Simulation summary

Within DFT-r2SCAN, TiGeO$_{4}$ [I$\bar{4}$m2] is found to have a theoretical direct band gap of 3.058 eV.
BiPTe$_{3}$ [R3m] was studied in optB86b-vdW, where its theoretical band-gap energy equals 0.26 eV.
Within r2SCAN+D3(BJ), SbP5 [Cm] (-1.5% biaxial strain in the (001) plane) is found to have a longest center-to-vertex distance in the Sb coordination polyhedron of 2.898 angstrom and a strain perpendicular to the (001) plane of 0.563 %.
KSbN$_{2}$ [Fd$\bar{3}$m] was studied in PET-OMAD-S (machine-learned potential), where its G$_{VRH}$ equals 26.08 GPa, its E$_{Hill}$ equals 70.02 GPa, its C$_{11}$ equals 87.39 GPa, its C$_{12}$ equals 67.43 GPa, its C$_{44}$ equals 48.49 GPa and its Poisson's ratio (Hill) equals 0.343.
Mg$_{2}$ScBiO$_{6}$ [R3] was studied in MACE-MPA-0 (machine-learned potential), where its cell volume per atom equals 12.0 Å³ per atom.
Eu$_{2}$H$_{3}$Cl [P$\bar{3}$m1] was studied in M06-SX, where its net spin moment equals 2.33 μB per atom.
MgGa2Se3Te [C2] was studied in DFT-r2SCAN, where its cell volume per atom equals 27.3 Å³ per atom.
Within DFT-PBEsol, TiCo$_{4}$Cu [F$\bar{4}$3m] is found to have a bulk modulus K of 201 GPa.